* CH3N(CH2)CHC(CH2)O/Cu(111) adsorption system: r2SCAN+rVV10//rev-vdW-DF2 (remark: the same calculation in rev-vdW-DF2 missed its lab check) formation energy ΔE_f with respect to gaseous CH4, H2O, NH3 and H2 6.63 eV
* Gd- and Nb-codoped o-Hf0.5Zr0.5O2 (Pca2₁), Gd at 12.5% and Nb at 12.5% of the cation sublattice, fully relaxed Hf12Zr12Gd4Nb4O64 supercell, one special quasi-random structure: r2SCAN (remark: not checked against measurements) lattice constant a 5.299 angstrom, lattice constant b 5.085 angstrom, cell length c 5.113 angstrom
* amorphous oxide with a metal composition of In:Ga:Zn = 4:1:1, O atom (bonded to 3 In and 1 Ga at 1.93 to 2.61 Å), defect-free quenched configuration #3: LAK on r2SCAN geometries (remark: such values missed their lab check; a learned potential made the glass) nuclear quadrupole coupling constant C_Q of ¹⁷O 4.36 MHz
* non-crystalline HfO2 with 6.7 surface OH groups per square nanometer, (cyclopentadienyl)tris(dimethylamido)hafnium adsorbed on a full inhibitor layer of 2,2,6,6-tetramethyl-3,5-heptanedione (enol) (bound by Hthd + OH* → C11H19O2* + H2O; 1.7 per nm²), 1.19 nm² periodic slab, gas held at 10 Pa: transition-state theory on ωB97M-V//r2SCAN+rVV10 (remark: not checked against measurements; one patch of a glass that a learned potential made; with estimated vibrations) lg θ_eq for molecular adsorption at 250 °C, with no reactions considered -7.6
* Σ3 (112)[1-10] symmetric tilt grain boundary in bcc Mo, pulled along its normal at 0 K with the lateral lattice held, 20-site bicrystal 2.7 Å across at its narrowest with boundaries 13 Å apart: r2SCAN (remark: not checked against measurements; too small to tell from the scatter between runs) change in the ideal tensile strength from the perfect crystal's (that being pulled the same way in its smallest cell) -8.4 %
* amorphous gallium zinc oxide with an atomic Ga:Zn ratio of 1:5, O atom (neighbours Ga at 1.84 Å (which has 3 O), Zn at 1.89 Å (4 O), Zn at 2.01 Å (4 O), Zn at 2.41 Å (4 O); 2.44 Å from the defect) at an O vacancy (charge +1; the missing O was bonded to 1 Ga and 3 Zn; nearest metals Ga at 1.7 Å, Zn at 1.9 Å, Zn at 2.2 Å, Zn at 2.7 Å and Zn at 3.3 Å): LAK on r2SCAN geometries (remark: a learned potential made the glass; the structure isn't a minimum in HSE06; this form is never the stable one in HSE06) l = 0 component of the spin population in the atom's PAW augmentation sphere 0.003 electrons, p spin population ρ_p inside the atom's PAW sphere 0.064 electrons
* Ti(HF)NF on N/Ti-terminated TiN(100): rev-vdW-DF2 (remark: some starts fell apart, so it may be short-lived) q_Bader(ads) -0.55 e, ΔΦ upon adsorption (1 adsorbate per 1.07 nm²) 0.76 eV, highest adsorbate normal-mode frequency (harmonic approximation) 2586 cm^-1
* surface reaction SiCl3_ads → SiCl2_ads + Cl_ads on NiSi(111), Ni/Si termination: optB88-vdW//rev-vdW-DF2 (remark: the same calculation in rev-vdW-DF2 missed its lab check) activation energy from the adsorbed reactant 0.21 eV
* monoclinic InGaZnO4 (space group P2/m, #10), zinc-site lithium (LiZn), Ga and Zn ordered in rows, charge 0, spin 1/2, about C1 symmetry, nucleus: O with 1 Li at 1.95 Å and 3 In at 2.13 to 2.14 Å, 2.84 Å from the atom with the most spin: r2SCAN on HSE06 geometries eQV_zz/h at the ¹⁷O nucleus 2.57 MHz, integrated spin magnetization in the atom's Voronoi volume 0.051 electrons
* Ru(CH2C(CH)CH2)(CO)3 adsorbed on Ru(0001) precovered with 12.6 O per nm², simulation cell of 1.59 nm² in the surface plane: optB88-vdW//rev-vdW-DF2 (remark: the same calculation in rev-vdW-DF2 missed its lab check on clean surfaces) formation energy ΔE_f with respect to solid ruthenium and gaseous CH4, H2O and H2 10.47 eV
* cubic Ag (space group Fm-3m, #225), Mo substituting for Ag at the unstable stacking fault for 1/6[11-2] slip on (111): r2SCAN local magnetic moment on Mo in the site adjacent to the fault plane 3.00 μB, magnetic moment of Mo far from the fault 2.91 μB
* SiMe3Cl adsorbed on fluorinated rutile TiO2(110), with 5.2 terminal F and 5.2 bridging F per nm², not dissociated, surface concentration 0.87E14 cm-2: r2SCAN+rVV10 (remark: not checked against measurements; depends on the slab's thickness; the surface is metastable, as it has a lower form) adsorption energy E_ads (negative = exothermic) -0.38 eV